Computed values

r2SCAN on r2SCAN+rVV10 geometries gives reacted RuO4 (split into ORu (on Mo) and 3 × O (on Mo)) on bare Mo(110) (coverage 0.89 per nm²) (remark: other products may be lower) a work function after adsorption of 4.47 eV.
optB88-vdW//rev-vdW-DF2 gives *AlH$_3$F → *AlH$_2$F + *H on Al$_3$Ta(110) (Al-terminated) (remark: this method puts whole depositions too far uphill) a surface reaction energy ΔE, each adsorbate in its own cell of 0.05 eV.
LAK gives cubic Laves phase SrAl$_2$ (r2SCAN structure) a ballistic conductance per unit area across the (001) plane of 0.583 ×10¹⁵ S/m², a ballistic conductance per unit area across the (110) plane of 0.559 ×10¹⁵ S/m² and a ballistic conductance per unit area across the (111) plane of 0.542 ×10¹⁵ S/m².
r2SCAN on r2SCAN+rVV10 geometries gives a surface O atom (bonded to Si, and to Si of the adsorbate; level with the adsorbate-free surface's top heavy atom) beside the adsorbed product of the step O-H* + SiMe2(NMe2)2 → O-SiMe2(NMe2)* + HNMe2 on silanol-terminated SiO$_2$ (α-cristobalite, (101) face) with 4.9 single ≡Si–OH sites per nm² (coverage 0.61 per nm²) (remark: the product may have lower forms) an atoms-in-molecules (AIM) charge on O in the ground state of -1.63 e and a net Bader charge of the core-ionized oxygen atom, core-hole charge included of -0.91 e.
PBE0-D3(BJ)//ωB97X-D3(BJ) predicts that the gas-phase dissociative ionization e⁻ + ClOF → ClF⁺ + O + 2 e⁻ (remark: not checked against measurements) has a 0 K thermochemical threshold energy of 14.23 eV.
PBE0-D3(BJ)//ωB97X-D3(BJ) predicts that the gas-phase dipolar dissociation e⁻ + Mo(C2H4)(CO)3 → Mo(CO)3⁻ + C2H4⁺ + e⁻ (remark: not checked against measurements) has a 0 K thermochemical threshold energy of 10.27 eV.
HSE06 on r2SCAN geometries predicts that a Zn atom (neighbours O at 1.91, 2.01 and 2.03 Å; H at 1.67 Å; nearest metal Zn at 2.98 Å; 1.67 Å from the defect) at interstitial H (charge -1; as H on metal; nearest metals Zn at 1.7 Å, Zn at 1.7 Å, Zn at 2.6 Å, Zn at 2.8 Å and Zn at 3.3 Å) in amorphous-phase InGaZnO$_4$ (remark: such values missed their lab check; a learned potential made the glass; usually not the lowest form at this charge; includes a lasting rearrangement of the glass; the sign means little, as η is near 1) has a ⁶⁷Zn quadrupolar coupling constant C_Q of 19.8 MHz and an EFG asymmetry parameter η of 0.94.
DFT (r2SCAN) gives Mg diffusion via vacancies in WSi$_2$ in I4/mmm (on Si's site, paired with a vacancy of Si, rich limits set by the pure elements or spontaneous vacancies, ignoring other compounds) (remark: this method missed its lab check; may not be converged with the cell's size; diffusion in real samples may be far faster) an activation energy for diffusion including vacancy formation in the tungsten-rich limit of 2.56 eV and an activation energy for diffusion including vacancy formation in the silicon-rich limit of 3.03 eV.
r2SCAN-D4//ωB97X-D3(BJ) predicts that the gas-phase ion-pair formation e⁻ + EtSH → CH3CH2S⁺ (rearranged) + H⁻ + e⁻ (parent molecule: ethanethiol) (remark: not checked against measurements) has a 0 K thermochemical threshold energy of 10.04 eV.
DFT (r2SCAN) predicts that Mn on C's site in 3C-SiC in F-43m has a r$_{min}$(Mn–C), charge state q = +2 of 2.07 Å, a Δr(Mn) from the lattice site, q = +2 of 1.48 Å, a r$_{min}$(Mn–Si), charge state q = +1 of 2.13 Å, a Δr(Mn) from the lattice site, q = +1 of 1.08 Å, a r$_{min}$(Mn–Si), charge state q = 0 of 2.10 Å and a Δr(Mn) from the lattice site, q = 0 of 1.15 Å.
TASK gives a Se vacancy with added F near the interface of amorphous HfO2 on monolayer WSe2 (1.6 Å into the monolayer WSe2 from interface 1) (remark: one site in one model; includes a wider rearrangement of the stack; its depth differs with its charge; the same calculation in HSE06 missed its lab check) a thermodynamic charge transition level ε(+1/-1) relative to the valence band maximum of monolayer WSe$_2$ of 0.27 eV.
HSE06 on r2SCAN+rVV10 geometries predicts that tantalum- and nitrogen-doped tetragonal Hf$_{0.5}$Zr$_{0.5}$O$_2$ (space group P42/nmc) with Ta on 6.25% of the cation sites and N on 3.12% of the anion sites (stress-free, one quasi-random Hf15Zr15Ta2O62N2 cell) (remark: the same calculation in r2SCAN+rVV10 missed its lab check) has an energy relative to the polar o-phase (Pca2_1) of 50.5 meV per formula unit.